Compound	System	Theory	Remark	Result
atomic F on the Co/Si-terminated CoSi2(110) surface	1.2 F atoms/nm², most stable site	rev-vdW-DF2	-	vertical offset of F above the highest atoms of the clean substrate 1.54 Å; d_min(F–Si) 1.66 Å; Bader charge on F -0.86 e
O vacancy with added NH near the interface of SiO2 on the polar faces of GaN	SiO₂/GaN interface #1 (Ga-polar, (0001)), 0.7 Å on the amorphous SiO₂ side	hybrid DFT (HSE06)	one site in one model	net magnetic moment (spin only) in charge state +1 1 Bohr magnetons; max. Hirshfeld spin per atom (N, q = +1) 0.72 Bohr magnetons